Simulation summary

With HSE06, we obtain for Hf_i in diamond cubic Si in Fd-3m, #227 (charge +1, spin 3/2, about Td symmetry, nucleus: Si with 4 Si at 2.35 to 2.36 Å, 6.1 Å from the atom with the most spin, mean of 24 alike) (remark: the isotropic part lacks core polarization) a smallest-magnitude principal value of the ²⁹Si hyperfine tensor of -2.26 MHz, a median-magnitude eigenvalue of A(²⁹Si) of -2.41 MHz and a ²⁹Si HF tensor principal value Aii (largest in magnitude) of -3.16 MHz.